crystal & symmetry & case & functional & V/N [A^3/atom] \\
\hline
MgInAlO4 & R3m & +1% uniaxial deformation along [0001] & GGA-PBEsol & 11.2 \\
LaCuPb & P63/mmc & - & GGA-PBE & 26.5 \\